{"formula": "wurtzite ZnO doped with Hf (4.17% of cation sites), charge-compensated by cation vacancies (4.17% of cation sites)", "case": "no applied stress, one SQS realization with cell contents Zn₄₄Hf₂O₄₈", "xc": "HSE06 on r2SCAN+rVV10 geometries", "remark": "this method missed its lab check", "calculated VBM–CBM gap (counting any defect levels) [eV]": 2.3}
{"formula": "layered hexagonal ZnO with In donors on 12.5% of the cation sublattice and compensating metal-site vacancies on 6.25% of it, flat layers imposed", "case": "no applied stress, one SQS realization with cell contents Zn₃₉In₆O₄₈", "xc": "HSE06 on r2SCAN+rVV10 geometries", "remark": "this method missed its lab check", "calculated VBM–CBM gap (counting any defect levels) [eV]": 2.5}